DFT results

FeB2 [P6/mmm], on the lattice of AlB2 by MACE-MPA-0 (machine-learned potential) -> elastic stiffness coefficient c11 354.6 GPa, elastic stiffness coefficient c12 145.8 GPa, elastic stiffness coefficient c13 12.55 GPa, elastic stiffness coefficient c33 -9.72 GPa, elastic stiffness coefficient c44 -22.19 GPa
Rh2CoAl2 [I4/mmm] by PET-OMat-S (machine-learned potential) -> elastic stiffness coefficient c11 113.8 GPa, elastic stiffness coefficient c12 246.1 GPa, elastic stiffness coefficient c13 136.6 GPa, elastic stiffness coefficient c33 240.1 GPa, elastic stiffness coefficient c44 98.89 GPa
Ni7Ir [P4/mmm] by PBEsol (remark: doubtful: the cell is unstable against strain in DFT) -> elastic stiffness coefficient c11 440.4 GPa, elastic stiffness coefficient c12 36.48 GPa, elastic stiffness coefficient c13 202.6 GPa, elastic stiffness coefficient c33 355.3 GPa, elastic stiffness coefficient c44 140.6 GPa
D022 TaPd3 [I4/mmm] by EAM (force field) -> elastic stiffness coefficient c11 204.5 GPa, elastic stiffness coefficient c12 250.0 GPa, elastic stiffness coefficient c13 171.7 GPa, elastic stiffness coefficient c33 217.4 GPa, elastic stiffness coefficient c44 53.70 GPa